DFT results

Within DFT (r2SCAN), TaVGe₂ in P2₁, No. 4 is found to have a cell volume per atom of 15.5 Å³/atom.

Zr in Fmmm, No. 69 (non-spin-polarized) was studied in DFT (r2SCAN), where its formation enthalpy equals 0.11 eV/atom.

Within r²SCAN+rVV10, the (0001) surface of AgBiO3 in R-3 is found to have a surface energy γ of 0.44 J/m2.

Pt₃Ge₅ in P6₃/mmc, No. 194 was studied in DFT (r2SCAN), where its ρ equals 11.02 g/cm^3, its E_compound − E_competing phases equals 56 meV atom⁻¹, its cohesion energy equals 4.88 eV/atom and its DOS at EF equals 0.29 per eV per atom.

Within DFT (r2SCAN), ReCoCu₂AuGe in C2/m, No. 12 is found to have a formation enthalpy of 0.03 eV/atom.

Within r²SCAN+rVV10, Mg₃(BO₃)N in R3m, No. 160 (non-spin-polarized) is found to have a ρ of 3.12 g/cm^3 and a cohesion energy of 5.41 eV/atom.

TiW₃N₄ in C2, No. 5 was studied in DFT (r2SCAN), where its G-modulus equals 228 GPa and its modulus of elasticity equals 569 GPa.

Within DFT (r2SCAN), CuNiF₈ in Imm2, No. 44 is found to have a largest atomic magnetic moment of 0.80 μ_B, a saturation magnetization of 0.00 T and an energy gain of the FM state over the most stable alternative spin configuration of -4 meV per magnetic atom.

Within DFT (r2SCAN), SnPO3Cl3 in P-1 is found to have a cell volume per atom of 25.7 Å³/atom.

LiCr2NbVO8 in Cc was studied in r²SCAN+U (remark: the magnetic order is undecided), where its total magnetic moment per atom equals 0.00 Bohr magnetons per atom.

PtOF₂ in P2₁/c, No. 14 was studied in r²SCAN+rVV10, where its formation enthalpy equals -1.16 eV/atom.

Within G₀W₀@HSE06 with spin-orbit coupling, NaCdBi in F4̄3m, No. 216 is found to have an E_inv (G0W0, negative for inverted bands) of -1.91 eV, a G0W0 class margin of 1.91 eV and a lasting inversion energy E_inv at the G_0W_0 level of 0.00 eV.